Computed values

With r²SCAN, we obtain for Ti₅Ge₄ [Pnma] a phonon cut-off frequency ν_max of 352 cm-1, an average phonon wavenumber of 212 cm-1, a Debye temperature from the mean lattice vibrational frequency of 406 K, a maximum phonon gap width Δω_max of 0 cm-1, a zero-point energy (ZPE) of 39.4 meV/atom and a specific heat cv at 298 K of 0.386 J/(g K). Calculations on Ba6Fe8S15 [I4/m] with r²SCAN yield a phonon cut-off frequency ν_max of 404 cm-1, an ωLO,max at Γ of 404 cm-1, an average phonon wavenumber of 181 cm-1, a Debye temperature from the mean lattice vibrational frequency of 347 K, a maximum phonon gap width Δω_max of 31 cm-1 and a zero-point energy (ZPE) of 33.6 meV/atom. With r²SCAN, we obtain for KSrNb₂O₆F [Immm] a phonon cut-off frequency ν_max of 949 cm-1, an average phonon wavenumber of 321 cm-1, a Debye temperature from the mean lattice vibrational frequency of 616 K, a maximum phonon gap width Δω_max of 65 cm-1, a zero-point energy (ZPE) of 59.7 meV/atom and a specific heat cv at 298 K of 0.513 J/(g K). Calculations on CuNiAuO₄ [Imma] with r²SCAN+U (remark: may be too low, without LO-TO splitting) yield a phonon cut-off frequency ν_max of 572 cm-1.